DFT results

| crystal | space group | functional | remark | average volume per atom [Å³ per atom] |
|---|---|---|---|---|
| Fe3Pt12Cu | P4/mmm | HSE06 hybrid DFT | not the ground state | 14.6 |